formula; space group; method; result
tetragonal Ir3 Pt1 Si4 Sr2; P4̄m2, #115; r2SCAN; "ε2 at 0.5 eV excluding the intraband (Drude) term 64; ε2 at 0.75 eV excluding the intraband (Drude) term 49; ε2 at 1 eV excluding the intraband (Drude) term 43; ε2 at 1.25 eV excluding the intraband (Drude) term 40; ε2 at 1.5 eV excluding the intraband (Drude) term 24; ε2 at 2 eV excluding the intraband (Drude) term 10"
CsKMgF4; I4mm; r2SCAN shifted to the HSE06 gap; "long-wavelength index of refraction 1.46; ε∞ 2.12; 589 nm refractive index 1.46; long-wavelength Δn 0.004; optical anisotropy Δn (589 nm) 0.004; Abbe number 94"
orthorhombic Sc6 Sn1 Zn5; Cmmm, #65; r2SCAN; "5p-projected electron count per Sn site in the occupied bands 3.6; occupied Sn 5p band center relative to the Fermi level -2.79 eV"
2H-niobium(IV) sulfide; -; r2SCAN+rVV10; "real part ε1 of the complex permittivity for 633 nm light -0.56; optical dielectric constant (imaginary part, 633 nm) 5.0"